Calculated properties

Within r²SCAN+rVV10, H2O adsorbed on a full inhibitor layer of hexanethiol (bound by HexSH → C6H13S* + ½ H2; 5.7 per nm²) on bare Ru(0001) slab (1.57 nm² cell) (remark: this method missed its lab check on layers' densities and losses) is found to have a molecular adsorption energy (negative if bound) of -0.37 eV.

MoCl5 adsorbed on a full inhibitor layer of 1-hexene (bound by BuCHCH2 → C6H11* + ½ H2; 3.4 per nm²), less one molecule per cell, on bare W(110) slab (1.48 nm² cell) was studied in rev-vdW-DF2//r²SCAN+rVV10 (remark: not checked against measurements), where its molecular adsorption energy (negative if bound) equals -2.39 eV.

Within optB88-vdW//r²SCAN+rVV10, benzoic acid adsorbed on amorphous SiO2 with 4.1×10¹⁴ OH/cm² (1.45 nm² cell) (remark: not checked against measurements; one patch of a glass that a learned potential made; the slab has a lower form) is found to have a molecular adsorption energy (negative if bound) of -1.63 eV.

Thiophene adsorbed on amorphous Al2O3 with 7.2×10¹⁴ OH/cm² (1.11 nm² cell) was studied in optB88-vdW//r²SCAN+rVV10 (remark: not checked against measurements; includes a surface proton's move; one patch of a glass that a learned potential made; the slab has a lower form), where its molecular adsorption energy (negative if bound) equals -0.80 eV.

Within HSE06-D3(BJ)//r²SCAN+rVV10, (2,4-dimethylpentadienyl)(ethylcyclopentadienyl)ruthenium adsorbed on amorphous Si3N4 with 4.3 NH2 and 4.3 NH per nm² (1.16 nm² cell) (remark: not checked against measurements; one patch of a glass that a learned potential made; the slab has a lower form) is found to have a molecular adsorption energy (negative if bound) of -1.09 eV.

(cyclopentadienyl)tris(dimethylamido)hafnium adsorbed on a full inhibitor layer of trichloro(propyl)silane (bound by Si(nPr)Cl3 + H* → SiC3H7Cl2* + HCl; 2.5 per nm²) on amorphous HfO2 with 6.7×10¹⁴ OH/cm² (1.19 nm² cell) was studied in HSE06-D3(BJ)//r²SCAN+rVV10 (remark: not checked against measurements; one patch of a glass that a learned potential made), where its molecular adsorption energy (negative if bound) equals -0.90 eV.

Within optB88-vdW//r²SCAN+rVV10, tricarbonyl(cycloheptatriene)molybdenum adsorbed on bare Cu(111) slab (0.88 nm² cell) (remark: not checked against measurements; the adsorbed molecule has a nearly broken bond) is found to have a molecular adsorption energy (negative if bound) of -0.86 eV.

(2,4-dimethylpentadienyl)(ethylcyclopentadienyl)ruthenium adsorbed on a full inhibitor layer of pyridine (bound by pyridine → C5H4N* + ½ H2; 4.5 per nm²), less one molecule per cell, on clean TiN (100) facet (1.78 nm² cell) was studied in optB88-vdW//r²SCAN+rVV10 (remark: not checked against measurements; its electronic state is in doubt), where its molecular adsorption energy (negative if bound) equals -0.87 eV.

MoCl5 adsorbed on a full inhibitor layer of isopropanol (bound by iPrOH → C3H7O* + ½ H2; 3.9 per nm²), less one molecule per cell, on bare Mo(110) (1.54 nm² cell) was studied in optB88-vdW//r²SCAN+rVV10 (remark: not checked against measurements; the inhibitors move aside, over an unknown barrier), where its molecular adsorption energy (negative if bound) equals -4.92 eV.